First-principles data

tungstia in No. 62
functional: HSE06+D3
theoretical energy gap: 2.69 eV
experiment: WO3 (P21/c): band gap = 2.7 eV (n-type)

ZnCo2Mn in No. 225
functional: r2SCAN meta-GGA
theoretical energy gap: 0.00 eV

Ga3Cu3Ir7Ti7Li3Sb4 in No. 146
functional: DD-r²SCANH with spin-orbit coupling
theoretical energy gap: 1.09 eV

AcLi3As2 in No. 164
functional: r2SCAN meta-GGA
theoretical energy gap: 0.97 eV

MgCa2Si3 in No. 58
functional: DFT (PBEsol)
theoretical energy gap: 0.00 eV

Bi23GdSe30S6 in No. 8
functional: HSE06 hybrid DFT
theoretical energy gap: 0.77 eV

orthorhombic indium(II) sulfide
functional: DD-RSH-CAM with spin-orbit coupling
theoretical energy gap: 2.00 eV
experiment: band gap = 2.07 eV (β, orthorhombic, indirect)

calcite-type magnesium carbonate
functional: r²SCAN+rVV10
theoretical energy gap: 5.77 eV